formula  space group  system  theory  remark  result
a-SiO₂ with an OH site density of 4.1 sites/nm²  -  MoCl5 adsorbed on a full inhibitor layer of 2,2,6,6-tetramethyl-3,5-heptanedione (enol) (bound by Hthd + OH* → C11H19O2* + H2O; 1.4 per nm²), lateral cell area: 1.45 nm²  transition-state theory on optB88-vdW//r2SCAN+rVV10  not checked against measurements; one patch of a glass that a learned potential made; the reference layer relaxed to a lower form; the slab has a lower form; with estimated vibrations  activation energy for molecular desorption from the Arrhenius equation at 400 °C 0.73 eV; log10 of the rate coefficient for molecular desorption in s⁻¹ at 250 °C 9.5; log10 of the rate coefficient for molecular desorption in s⁻¹ at 400 °C 11.1; log10 of the rate coefficient for molecular desorption in s⁻¹ at 550 °C 12.1
Cl_ad on free-standing ML GaS  -  -  HSE  -  favoured charge state q for EF in the middle of the gap 0.00 e; most positive thermodynamically stable charge 1 e; lowest stable charge state -1 e
tungsten (W)  Im3̄m  vacancy-mediated jump of one Sb solute atom into an adjacent vacant W site, d = 2.74 Å, Δ(x, y, z) = (0.5, 0.5, 0.5) in fractional coordinates  RPBE  not checked against measurements  energy barrier Eb 0.42 eV
Pb2ZrTiO6  R3m  interstitial Ni  r2SCAN with HSE06 band edges  a lower state may be missing  0–0 transition energy for hole capture starting from charge state +1 2.15 eV; relaxation energy E_rel (hole capture, initial charge +1) 1.16 eV; average phonon energy ⟨ħω⟩ for hole trapping at a defect of charge +1 50 meV; classical activation barrier to radiationless hole capture at a centre of charge +1 0.21 eV; PL FWHM (300 K, hole capture, initial charge +1) 0.66 eV
Si0.5Ge0.5(100)-(2×1), with one F on each dimer atom  -  etch step (*GeF)(*Si)2SiF + HF(g) → (*GeF)(*Si)SiF2 + *SiH (HF breaking the Si-Si back bond), at the Si that starts bonded to F at 1.60, Si at 2.35, Si at 2.36 and Ge at 2.47 Å, whose 2.36 Å bond breaks, 1.22 nm² cell  rev-vdW-DF2//r2SCAN+rVV10  r2SCAN+rVV10 missed its lab check on barriers; one random arrangement of the alloy  Ea (from the adsorbed state) 1.58 eV; TS energy relative to isolated reactants 1.07 eV; reverse activation energy 1.86 eV
the gas-phase protolysis GeH4 + HI → GeH3I + H2  -  -  transition-state theory with Eckart tunneling on CCSD(T)//ωB97X-D3(BJ)  the same calculation in ωB97M-V missed its lab check on rates; its basis overbinds saddles with such heavy atoms, so the barrier is probably too low  log10 of the high-pressure-limit rate constant (cm³ molecule⁻¹ s⁻¹) at 100 °C -36.2; log10 of the high-pressure-limit rate constant (cm³ molecule⁻¹ s⁻¹) at 200 °C -31.0; log10 of the high-pressure-limit rate constant (cm³ molecule⁻¹ s⁻¹) at 300 °C -27.6; log10 of the high-pressure-limit rate constant (cm³ molecule⁻¹ s⁻¹) at 400 °C -25.1
Ti-N scission by H₃PO₄ at an oxidized Ti nitride surface (aqueous, cluster model Ti(OH)₃-NH₂)  -  3 additional explicit water molecules, 1 M etchant, pathway in which the metal first binds the incoming group  LC-ωPBE-D3(BJ)/SMD//B3LYP-D4  this method missed its lab check; the metal has fewer neighbors than in many solids, so may react far more easily than its film; the metal may hold too few waters; ωB97M-V's barriers on metals are below measured ones  maximum Gibbs energy rise from the reactants or any minimum to a later transition state at 25 °C 45.3 kJ mol⁻¹; log10(k_Eyring/s⁻¹) per bond at 25 °C with 1 mol/L etchant 4.9
5-layer stack of WSe2 in AbA CaC BcB CaC AbA stacking  -  site order: bottom to top, uppercase = anion  r2SCAN+rVV10  -  lattice constant a (taken from the isolated layer and kept fixed) 3.303 angstrom; electrostatic potential offset between vacuum plateaus (top minus bottom) 0.0 mV; perpendicular 2D polarization P⊥ (positive from bottom to top) 0.000 pC/m
B2 ScRu  Pm-3m  -  r²SCAN  not checked against measurements  combined area of the spin-up and spin-down Fermi surfaces 46.9 Å⁻²; ⟨vF⟩ 7.67 ×10⁵ m/s; DOS at EF 0.732 states/(eV atom)
P21/c-phase HfO₂ with 6.25% of cation sites Y, 3.12% of cation sites Si and 1.56% of O sites vacant to compensate charge  -  fully relaxed, single Hf₂₉Y₂SiO₆₃ SQS  HSE  not checked against measurements  mean high-frequency relative permittivity 4.15
LuZnSn₂  P4/nmm  structure optimized with r2SCAN  r2SCAN + SOC + Boltzmann transport with a constant mean free path  the same calculation in r2SCAN missed its lab check  low-field ordinary Hall constant at 295 K for a field applied along the a direction (positive if hole-like) 3.39 ×10⁻¹⁰ m³/C; normal Hall coefficient at 295 K in a weak magnetic field parallel to c (negative for n-type conduction) 1.88 ×10⁻¹⁰ m³/C; ordinary RH at 295 K (low-field limit, directional average, negative if electron-like) 2.89 ×10⁻¹⁰ m³/C
elementary step MoO(OH)F₂* + * → MoO₂F₂* + H* on Mo(110)  -  -  r2SCAN+rVV10//rev-vdW-DF2  the same calculation in rev-vdW-DF2 missed its lab check  intrinsic activation energy of the surface step, from the adsorbed reactant 0.78 eV
bare (110) face of InP  -  surface P atom (bonded to 3 In, and to Hf of the adsorbate; 0.4 Å below the adsorbate-free surface's top heavy atom) beside intact adsorbed HfCl4, 0.68 nm⁻² coverage  PBEsol ΔSCF on r2SCAN+rVV10 geometries  its lab check passed, but had no case like this  BE(P 2p3/2) relative to E_vac of the surface prior to adsorption (single-line experimental calibration) 133.77 eV; P 2p3/2 binding energy shift relative to the substrate peak 0.27 eV
w-GaN:In with In at 8.33% of cation sites  -  (0001) film, equibiaxial strain 0%, one SQS realization, cell contents Ga₄₄In₄N₄₈  GGA-PBEsol  not checked against measurements  open-circuit longitudinal sound velocity along the c axis 7.69 km s⁻¹
O-site N in amorphous Ga-Zn mixed oxide ([Ga]:[Zn] = 1:5)  -  on O site, pre-defect bond distances to Ga/Zn/Zn = 1.81/1.86/1.92 Å  DD-PBE0  a learned potential made the glass; not checked against measurements, and a related check on crystals missed; one site in one model  O vacancy filling energy relative to ½N₂ (q = 0 empty, q = -1 filled, EF at the CBM, negative if exothermic) 0.11 eV; O vacancy filling energy relative to ½N₂ (q = +2 empty, q = -1 filled, EF at the CBM, negative if exothermic) -0.82 eV
amorphous multicomponent oxide with In, Ga and Zn cations in a mole ratio of 5:1:6  -  O atom (bonded to 2 In and 2 Zn; 3.60 Å from the defect) at an O vacancy (charge +2; the missing O was bonded to 2 In and 1 Ga; nearest metals In at 2.2 Å, Ga at 2.5 Å, Zn at 3.2 Å, Zn at 3.3 Å and In at 3.3 Å)  r²SCAN  not checked against measurements; a learned potential made the glass; includes a lasting rearrangement of the glass; without the cell's charged background, about 0.2 eV higher per unit of positive charge; with the core hole its sign may differ  O 1s XPS binding energy shift (initial-state approximation) referenced to the mean of all O sites in the defect-free film -0.10 eV; initial-state O 1s core-level binding energy shift relative to the same atom in the defect-free structure -0.12 eV
reaction MgCl(NCO)(g) + e⁻ → MgCl⁺(g) + NCO(g) + 2e⁻  -  -  B2GP-PLYP-D3(BJ)//ωB97X-D3(BJ)  not checked against measurements  thermochemical threshold Eth(0 K) 12.55 eV
am-In₂O₃  -  O atom (bonded to 4 In; 2.96 Å from the defect) at an O vacancy (charge 0; the missing O was bonded to 3 In; nearest metals In at 1.7 Å, In at 2.1 Å, In at 2.3 Å, In at 3.3 Å and In at 4.0 Å)  r²SCAN  not checked against measurements; a learned potential made the glass; the structure isn't a minimum in HSE06; it may ionize in a larger cell; with the core hole its sign may differ  O 1s XPS binding energy shift (initial-state approximation) referenced to the mean of all O sites in the defect-free film 0.34 eV; initial-state O 1s core-level binding energy shift relative to the same atom in the defect-free structure 0.37 eV
Pca2_1 ZrO₂ (111) slab in vacuum (5 cation layers)  -  P ∥ c, 3 HCl(ads) per face, 46 Å² cell  r2SCAN+rVV10  not checked against measurements; it may have no barrier to the lower form; only metastable  mean cation–anion bond length in cation layer 1 (numbered from the positively polarized face) 2.197 angstrom; mean cation–anion bond length in cation layer 2 (numbered from the positively polarized face) 2.146 angstrom; mean cation–anion bond length in cation layer 3 (numbered from the positively polarized face) 2.139 angstrom; mean cation–anion bond length in cation layer 4 (numbered from the positively polarized face) 2.130 angstrom; mean cation–anion bond length in cation layer 5 (numbered from the positively polarized face) 2.177 angstrom
ferroelectric lithium tantalate  R3c  Si-for-O substitution  r2SCAN with HSE06 band edges  the host's gap is unsure  transition level (2+/4+) above Ev 4.29 eV; transition level (2+/4+) below Ec 1.15 eV; transition level (0/2+) above Ev 4.62 eV; transition level (0/2+) below Ec 0.82 eV; transition level (2−/0) above Ev 4.71 eV; transition level (2−/0) below Ec 0.73 eV
amorphous Ga-Zn mixed oxide with a molar Ga-to-Zn ratio of 5:1  -  Ga atom (bonded to 4 O at 1.85 to 1.87 Å) (the lower in coupling of 2 such), undefected host, quenched structure no. 2  LAK on r2SCAN geometries  such values missed their lab check; a learned potential made the glass  nuclear quadrupole coupling constant C_Q of ⁷¹Ga 14.4 MHz
SiI₃N(CH₃)₂ on the Si-terminated (101̄2) surface of NbSi₂  -  -  optB88-vdW//rev-vdW-DF2  the same calculation in rev-vdW-DF2 missed its lab check on binding energies  ΔG of adsorption at 200 °C and a pressure of 10 Pa, harmonic adsorbate model 0.42 eV; ΔG of adsorption at 300 °C and a pressure of 10 Pa, harmonic adsorbate model 0.72 eV; ΔG of adsorption at 400 °C and a pressure of 10 Pa, harmonic adsorbate model 1.03 eV
hydroxylated monoclinic HfO2(-111), with 2.3 terminal OH and 2.3 bridging OH per nm²  -  band of the bend of OH bonded to two Hf (the 2nd highest in wavenumber of 3 such; one mode per cell) at the reacting site after the step O-H* + MoO2Cl2 → O-MoO2Cl* + HCl, 1.3 nm² cell  r2SCAN+rVV10  not checked against measurements; the product may have lower forms  IR intensity per cell with the field normal to the surface 6.3 km/mol
reaction Al(CH3CH(CH2)CH3)(iPr-amd)* → Al(iPr-amd)* + CH3CH(CH2)CH3* on Al-terminated θ-CuAl2(001)  -  iPr-amd: N,N'-diisopropylacetamidinate  RPBE//rev-vdW-DF2  the saddle has no imaginary mode on a rigid slab  intrinsic activation energy of the surface step, from the adsorbed reactant 0.91 eV